Simulation summary

Crystal	Case	Method	Remark	Core-level Ir 4f7/2 binding energy (from the Fermi level, calibrated to one measured line) [eV]	Core-level Ir 4f7/2 binding-energy shift (relative to the substrate's own line) [eV]
adsorbate-free Ir(111)	surface Ir atom (bonded to 9 Ir, and to Si of the adsorbate; 0.1 Å above the adsorbate-free surface's top heavy atom) beside reacted trisilylamine (split into H3NSi3 (on Ir) and 6 × H (on Ir)), coverage = 0.98/nm2	RPBE ΔSCF on r2SCAN+rVV10 geometries	its lab check passed, but had no case like this; other products may be lower	60.46	-0.35